Crystal  System  Method  Bader charge on the adsorbate (net, positive for electron loss) [e]  ΔΦ [eV]
ZrCl₄ on (1×1)-H/Ru(0001), H at fcc sites  coverage 0.99 per nm², intact  r²SCAN+rVV10  -0.02  -0.01